First-principles data

DFT (PBE) predicts that ZnPbTe2 (space group P63mc) has a calculated smallest direct gap of 1.095 eV.
HSE06 hybrid DFT predicts that CuInGeSe4 (space group I-4) (+2% biaxial strain in the (001) plane) has a calculated smallest direct gap of 1.806 eV.
HSE06@PBE gives 3R-molybdenum diselenide (space group R3m) (-3% biaxial strain in the (0001) plane, other dimensions held) a calculated smallest direct gap of 2.087 eV. Experimentally, unstrained MoSe2 (P63/mmc) has a smallest direct gap of 1.42 eV (bulk).
DFT (PBE) predicts that Zr6Ba2BCl17 (space group I4/m) has a calculated smallest direct gap of 1.182 eV.
GFN1-xTB (tight binding) predicts that SnSi7 (space group Pm) (+0.75% biaxial strain in the (100) plane) (remark: doubtful: the gap is so narrow that the bands may be crossed or inverted) has a calculated smallest direct gap of 0.207 eV.
HSE06@PBE predicts that Ge3Si3N8 (space group R3) (-2.4% uniaxial strain along [0001]) has a calculated smallest direct gap of 4.684 eV.
PBEsol0 gives SnCdSc2O6 (space group P-6m2) a calculated smallest direct gap of 0.589 eV.
GLLB-SC predicts that an atomically thin sheet of ordered W0.5Mo0.5Te2 (+2.4% biaxial strain in its plane) has a calculated smallest direct gap of 1.224 eV.